| compound | space group | theory | result |
|---|---|---|---|
| C₂₂H₁₈Cr₂HgO₁₀ | P-1, triclinic | r2SCAN+rVV10 | field gradient Vzz (Cr) -5.03 ×10²¹ V/m²; field gradient's asymmetry (Cr) 0.95; quadrupole coupling size (Cr) 18.2 MHz; highest NQR line (Cr) 10.4 MHz |
| Na₄GaRh₃S₈ | R-3m, rhombohedral | r2SCAN meta-GGA | mean electron mass 0.51 electron masses |
| TlTaV₂O₈ | Pnma, orthorhombic | r2SCAN shifted to the HSE06 gap | refractive index at long wavelengths 2.12; electronic permittivity 4.50; refractive index at 589 nm 2.20; birefringence at long wavelengths 0.035; birefringence at 589 nm 0.034; Abbe number 18 |
| PdAu₂Ga₆ | Immm, orthorhombic | r2SCAN meta-GGA | states at the Fermi level 0.36 per eV per atom |